Simulation summary

According to r2SCAN+rVV10, an isolated slab with 4 metal-atom layers built from bulk P42/nmc ZrO₂ in the (101) orientation (3.6 x 3.6 x 5.2 Å reference cell for hkl, uncovered surfaces) (remark: not checked against measurements) has a distance between cation planes 1 and 2, counting inward from the surface (average of top and bottom faces) of 2.904 Å and a distance between cation planes 2 and 3, counting inward from the surface (average of top and bottom faces) of 2.945 Å.

At the LAK on r2SCAN geometries level, an O atom (bonded to 1 In and 3 Ga at 1.95 to 2.15 Å) in a-In-Ga-O (cation ratio In:Ga = 1:2) (quenched structure 1, no defects) (remark: such values missed their lab check; a learned potential made the glass) shows a ¹⁷O NMR quadrupolar coupling parameter C_Q of -1.56 MHz.

At the PBE0-D3(BJ)//ωB97X-D3(BJ) level, the gas-phase ligand exchange Ta((CH3)3CN)(N(CH3)2)3 + AlH3 → TaH((CH3)3CN)(N(CH3)2)2 + AlH2(N(CH3)2) (remark: not checked against measurements) shows a singlet TS enthalpy at 298 K with respect to the isolated reactants (step 2 of 2) of -122.3 kJ/mol.

According to r²SCAN, cleavage on the (-111) plane of Ga2O3 [C2/m] (β-gallia-type structure, axes b < c < a, β = 104°, cut between atomic planes 0.30 Å apart, with O outermost on both sides) has a decohesion energy without relaxation at a separation of 1.4 Å beyond the equilibrium interplanar spacing of 3.384 J/m^2, a decohesion energy without relaxation at a separation of 1.9 Å beyond the equilibrium interplanar spacing of 3.849 J/m^2, a decohesion energy without relaxation at a separation of 2.6 Å beyond the equilibrium interplanar spacing of 4.126 J/m^2, a decohesion energy without relaxation at a separation of 3.6 Å beyond the equilibrium interplanar spacing of 4.251 J/m^2 and an unrelaxed cleavage energy at full separation of 4.298 J/m^2.

At the rev-vdW-DF2 level, AlMe2Cl adsorbed on W(110), with half a layer of O in threefold hollows (2×1) (coverage 0.88 per nm², reacted: split into AlCH3Cl (on O) and CH3 (on W), 1 Al-C bond opened) (remark: not checked against measurements; counts from the monomer, though the vapour can be largely dimers; other products may be lower) shows an adsorption energy with surface reaction, referenced to the gas-phase molecule (exothermic negative) of -2.07 eV.

According to transition-state theory on ωB97M-V//r2SCAN+rVV10, the reaction O-H* + TaCl5 → O-TaCl4* + HCl at a full inhibitor layer of (dimethylamino)trimethylsilane (bound by SiMe3(NMe2) + H* → SiC3H9* + C2H7N; 2.8 per nm²), less one molecule per cell, on amorphous SiO2 with 4.1 OH per nm² (1.45 nm² cell, gas at 10 Pa) (remark: not checked against measurements; one patch of a glass that a learned potential made; the slab has a lower form; with estimated vibrations) has a log10 of the net rate per site in s⁻¹ at 250 °C, ignoring competing reactions of 0.0, a log10 of the net rate per site in s⁻¹ at 400 °C, ignoring competing reactions of -0.1 and a log10 of the net rate per site in s⁻¹ at 550 °C, ignoring competing reactions of -0.2.

According to r²SCAN, a Ge-for-Si substitution (Ge_{Si}) in Si₂Zr [Cmcm, orthorhombic] (4c Si position, closest atom Si at 2.60 Å) (remark: not checked against measurements) has a formation energy relative to the most stable Ge site in the extreme Zr-rich limit, where a native defect has zero formation energy of 0.00 eV, a formation energy relative to the most stable Ge site in the extreme Si-rich limit, where a native defect has zero formation energy of 0.00 eV and a defect formation energy relative to the lowest-energy Ge site, with chemical potentials halfway between their extremes of 0.00 eV.

At the HISS level, an N vacancy near the interface of Si₃N₄ on polar Al₀.₂₅Ga₀.₇₅N surfaces (2.3 Å inside the a-Si₃N₄ layer, measured from interface 2 with the N-face (000-1) of Al₀.₂₅Ga₀.₇₅N, site bonded to 3 Si atoms) (remark: one site in one model; one charge is only metastable; the defect moves or rebonds away from this site; not converged with the cell's size; the same calculation in HSE06 missed its lab check) shows a defect transition level (-1/-2) above E_V of Al₀.₂₅Ga₀.₇₅N of 6.19 eV.

According to PBE0-D3(BJ)//ωB97X-D3(BJ), the loss of OH from CuCl(OH) to give CuCl in the gas phase (remark: not checked against measurements; the double hybrid and the other functionals disagree) has a dissociation energy at 0 K of 2.59 eV.

According to scalar-relativistic MP2, a pair of neutral Sb and Au atoms in vacuum (lowest electronic state found, relative to the separated-atom limit) (remark: not checked against measurements) has a two-body interaction energy at 0.9 Å separation of 524.0 eV, a two-body interaction energy at 1 Å separation of 333.1 eV, a two-body interaction energy at 1.1 Å separation of 215.1 eV, a two-body interaction energy at 1.2 Å separation of 139.4 eV, a two-body interaction energy at 1.3 Å separation of 89.11 eV and a two-body interaction energy at 1.4 Å separation of 56.23 eV.

According to HSE06, a C interstitial defect (Cᵢ) in ordered GeSe₀.₇₅S₀.₂₅ [P-1, triclinic] (alloy with an ordered atomic arrangement) (remark: a lower state may be missing; a further charge may be stable; this method missed its lab check) has a lowest stable charge state of -2 e.

According to r2SCAN+rVV10, the etch step CHF3(g) → CHF2 (on 2 Ru) + F (on 1 Al and 1 Ru) (CHF3 breaking its C-F bond) on RuAl (110) surface, no adsorbates (periodic surface cell, 1.00 nm² in area) (remark: r2SCAN+rVV10's magnetism here may be an artefact) has a transition-state Bader charge of the reacting Al atom of 2.06 e, a transition-state Bader charge of the reacting C atom of 1.53 e and a transition-state Bader charge of the reacting F atom of -0.81 e.

At the HSE06 (relaxed in HSE06) level, interstitial Cl in amorphous In2O3 (at a site where it rests at charge -1 as a chloride ion, with Cl bonded to In at 2.67 Å, In at 2.73 Å, In at 2.75 Å, In at 2.77 Å, In at 2.90 Å, Fermi level at the conduction band minimum, against ½Cl2) (remark: a learned potential made the glass; not checked against measurements; one site in one model) shows a formation energy in charge state -1 of -0.06 eV.

According to r2SCAN+rVV10, the reaction Si-O + HCl → Si-Cl + H-O of one molecule with one Si-O bond in SiCO glass without hydrogen (carbon content 9 at.%, represented by Si₄₂C₁₀O₆₄) (one 1.68 Å bond chosen for a low-energy final state, first coordination shell 3 O + 1 C around the attacked Si and 2 Si around the leaving O, whose bond angle is 125°) (remark: the glass is a bond-switching model) has a ΔZPE of the pre-reaction complex (vs. free molecule + bare glass) of 0.04 eV, a transition-state ΔZPE with respect to the free molecule and the bare glass of 0.01 eV and a zero-point energy correction to the reaction energy (relative to the free gas and the empty glass) of 0.15 eV.

According to harmonic transition-state theory on RPBE//rev-vdW-DF2, scission of surface-bound COH into surface-bound OH and a carbon adatom on the Si termination of TaSi₂(10-12) has a log10 of the rate constant of the forward reaction in s⁻¹ at 200 °C of 5.4, a log10 of the rate constant of the forward reaction in s⁻¹ at 300 °C of 6.7 and a log10 of the rate constant of the forward reaction in s⁻¹ at 400 °C of 7.5.

At the B2GP-PLYP-D3(BJ)//ωB97X-D3(BJ) level, the reaction POBr₃(g) → POBr₂(g) + Br(g) (remark: not checked against measurements) shows a dissociation energy at 0 K of 2.78 eV.